La2Cu2Te (R-3m, No. 166), (01-18)-oriented surface by r²SCAN => electron work function 3.47 eV
TlBa2F7 (P2_1/c, No. 14) by r²SCAN => compression modulus 61 GPa
AgMo2O7 (P2_1, No. 4), element: O by r²SCAN+U => O vacancy formation energy E_vac at the surface 0.20 eV
Bi11CmO12(SO3)6 (P1, No. 1) by HSE => calculated band gap 3.43 eV
SrPtGe2Si2O10 (P-42_1c, No. 114) by PBE0 => total magnetic moment per atom 0.00 μ_B/atom
CdAl2SiP4 (Pmn2_1, No. 31) by r²SCAN => total magnetic moment per atom 0.00 μ_B/atom
FeIr2 (Immm, No. 71), (110)-oriented surface by r²SCAN => surface energy per unit area 2.22 J/m2
BeB2O4 (P1, No. 1) by r²SCAN => ρ 3.16 g/cc, energy above the lowest-energy combination of other phases 32 meV/atom, cohesive energy 6.61 eV atom⁻¹